{"compound": "dangling bond of N3≡Ga• type near the Si3N4 interface with both polar faces of Al0.25Ga0.75N", "system": "0.6 Å into the Al0.25Ga0.75N from interface 1, the metal face, (0001), of Al0.25Ga0.75N against Si3N4, total charge 0, reaction: among the atoms of Ga• + HF, a step that breaks Al-H and N-H and forms H-H", "method": "HSE06 hybrid DFT", "remark": "one path at one site in one model; a more direct path may be much lower; a carrier stays in the bands, so the reacting atoms have another charge; not checked against measurements", "activation barrier in the forward direction [eV]": 0.99, "reverse activation energy [eV]": 0.09}
{"compound": "the aqueous cleavage of the Si-Si bond of SiH2(OH)-Si(SiH3)2GeH3 (a cluster model of SiGe) by OH⁻", "system": "3 further explicit waters, etchant at 1 mol/L, associative path", "method": "ωB97M-V/SMD//B3LYP-D4", "remark": "this method missed its lab check", "gas-phase electronic contribution to the activation free energy at 25 °C [kJ mol⁻¹]": 35.0, "implicit solvation term in ΔG‡ (25 °C) [kJ mol⁻¹]": 13.6, "ZPE correction to the activation free energy at 25 °C [kJ mol⁻¹]": -0.2, "thermal enthalpy part of the Gibbs energy barrier at 25 °C [kJ mol⁻¹]": -4.8, "entropic barrier −TΔS‡ at 25 °C [kJ mol⁻¹]": 11.7}
{"compound": "β-Si3N4(0001) with 6.0 × 10¹⁴ OH/cm² and 6.0 × 10¹⁴ NH/cm²", "system": "etch step (*N)2(*NH)Si(OH) + HF(g) → (*N)(*NH)SiF(OH) + *NH (HF breaking the Si-N back bond (to *N)), 1.50 nm² cell", "method": "HSE06-D3(BJ)//r²SCAN+rVV10", "remark": "r2SCAN+rVV10 missed its lab check on barriers; the surface is metastable, as it has a lower form", "barrier height ΔE‡ above the adsorbed pre-reaction complex [eV]": 1.31, "barrier height relative to the separated reactants [eV]": 0.84, "reverse activation energy [eV]": 0.78}
{"compound": "NO adlayer on the Co/Si-terminated CoSi2(110) surface", "system": "1.21 nm² cell", "method": "rev-vdW-DF2", "remark": "the surface itself rearranges; at best metastable in rev-vdW-DF2; a forced packing, past saturation", "work function Φ at 13.2 nm⁻² [eV]": 5.97, "layer-averaged Bader charge of the adsorbates at a surface density of 13.2 nm⁻² [e]": -0.96}
{"compound": "reaction cyclo[C(CH2CH3)CH2CH2CHCH]* → EtCpH* + H* on Al-terminated RuAl(100)", "system": "EtCpH: 1-ethylcyclopentadiene", "method": "r²SCAN+rVV10//rev-vdW-DF2", "remark": "not checked against measurements", "ΔE of reaction with adsorbates at infinite separation [eV]": 0.41}
{"compound": "OH-terminated a-WO3 (4.1 OH/nm²) as a model for tungsten native oxide", "system": "reaction O-H* + SiMe2(NMe2)2 → O-SiMe2(NMe2)* + HNMe2 (with further changes of bonds; SiMe2(NMe2)2 = bis(dimethylamino)dimethylsilane), 1.46 nm² cell, gas at 10 Pa", "method": "transition-state theory on rev-vdW-DF2//r²SCAN+rVV10", "remark": "this method missed its lab check on sticking probabilities; a lower path may exist; one patch of a glass that a learned potential made; other bonds change too; the saddle may be that of another motion", "common logarithm of the rate coefficient for the reverse process (per second) at 250 °C": 3.4, "log10 of the probability of reaction per gas-surface collision at 250 °C": 0.0}
{"compound": "α-cristobalite SiO2(101) slab with single (Q3) silanols at a coverage of 4.9 nm⁻²", "system": "C atom (in a molecule with no bond to the surface; bonded to 2 H and 2 C) of intact adsorbed (3-aminopropyl)triethoxysilane, coverage 0.61 per nm²", "method": "r²SCAN ΔSCF on r²SCAN+rVV10 geometries", "remark": "its lab check passed, but had no case like this", "carbon 1s ionisation energy referred to the adsorbate-free surface's vacuum level after calibration against a single measured line [eV]": 290.64}
{"compound": "gas-phase reaction SnCl4(PH3) → SnCl4 + PH3", "method": "CCSD(T)//PBE0-D3(BJ)", "remark": "not checked against measurements", "reaction enthalpy for bond cleavage at 298 K [kJ mol⁻¹]": 4.2}
{"compound": "hcp Ru(0001) / 4 atomic planes of bcc Ta(110) / hcp Ru(0001) junction", "system": "listed from the bottom up, matched at 11:9:11 surface cells, strained by up to 0.1%, each crystal's close-packed rows turned from the last one's by 5° then 5°", "method": "PBEsol + Landauer transport", "remark": "the same calculation in r2SCAN missed its lab check on sharp joins of pure metals; an idealized interface", "specific resistance [fΩ m²]": 1.31, "mean electron reflectance [%]": 68.7, "ballistic Landauer conductance per unit area [×10¹⁵ S/m²]": 0.5256}
{"compound": "Cl substituting for Sc at the Σ5 (210)[001] symmetric tilt grain boundary in L12 Al3Sc", "system": "0.89 solute atoms per nm²", "method": "r²SCAN + Landauer transport", "remark": "this method missed its lab check on pure metals' clean boundaries", "impurity-induced excess boundary resistance (resistance × area) [fΩ m²]": 0.7, "specific resistance [fΩ m²]": 2.24, "mean electron reflectance [%]": 56.3, "ballistic Landauer conductance per unit area [×10¹⁵ S/m²]": 0.2518}
{"compound": "Mo(110)/CoSi(001) (bcc/B20) heterostructure", "system": "listed from the bottom up, matched at 8:3 surface cells, strained by up to 2.2%, each crystal's close-packed rows turned from the last one's by 10°", "method": "RPBE", "remark": "the same calculation in r2SCAN missed its lab check; an idealized interface", "work of adhesion between bottom Mo and top CoSi [J/m^2]": 3.22}
{"compound": "adsorbate-free Ir(111)", "system": "I atom (bonded to Si, and to Ir of the surface; one of 2 alike) of intact adsorbed SiH2I2, coverage 0.98 per nm²", "method": "PBEsol ΔSCF on r²SCAN+rVV10 geometries", "remark": "not checked against measurements; at best metastable, as a reacted form is lower", "I 3d5/2 XPS chemical shift referenced to I bonded to Si in the free SiH2I2 molecule after addition of the adsorbate-free surface's work function [eV]": -0.56}